- amorphous SiO2 with 4.1 OH per nm², reaction O-H* + O-Cu(hfac)* → (O)2Cu* + Hhfac (later ligand exchange; following O-H* + Cu(hfac)2 → O-Cu(hfac)* + Hhfac; the grafted Cu is bonded to one O and one OH of the surface), 1.45 nm² cell: transition-state theory on ωB97M-V//r2SCAN+rVV10 (remark: r2SCAN+rVV10 missed its lab check on barriers; a higher saddle may lie on the way; a lower path may exist; may be largely strain; one patch of a glass that a learned potential made; the products lie above the transition state) log10 of the rate constant of crossing the barrier in s⁻¹ (100 °C) -4.5, log10 of the rate constant of crossing the barrier in s⁻¹ (200 °C) -0.9, log10 of the rate constant of crossing the barrier in s⁻¹ (300 °C) 1.5, log10 of the rate constant of crossing the barrier in s⁻¹ (400 °C) 3.2